DFT results

* Fe2Cr(PO4)3 (#167): r²SCAN+U average QTAIM atomic volume of Fe 7.5 Å³, average QTAIM atomic volume of Cr 8.8 Å³, average QTAIM atomic volume of P 2.8 Å³, average QTAIM atomic volume of O 14.7 Å³
* Mg3Co3Si8 (#216): r²SCAN interband contribution to ε_2 at 3 eV 21, interband contribution to ε_2 at 5 eV 12
* La2NTe (#129): r²SCAN+rVV10 interband ε_2 averaged over 800–2500 nm 3.3
* ZrRhP (Pnma): r²SCAN K_0 210 GPa
* Na3LaPu2Se6 (C2/m): r²SCAN+rVV10 μ_Pu 4.82 Bohr magnetons
* ErCu2Ge2 (I4/mmm): r²SCAN unscreened Drude ħω_p 4.74 eV, smallest eigenvalue of the unscreened plasma frequency tensor 4.34 eV, lowest bulk plasmon energy 16.50 eV, interband threshold energy E_ib 0.34 eV, plasmonic figure of merit −ε′/ε″ at 633 nm 0.12, solar absorptance of an opaque sample 44 %
* Sc3Si2 (P4/mbm): r²SCAN CIELAB lightness L* 76, color coordinate a* -3, CIE 1976 b* coordinate 2, C* value in CIELAB color space 4
* LaY3 (#194): r²SCAN Bader partial charge averaged over La sites 0.11 e, Bader partial charge averaged over Y sites -0.01 e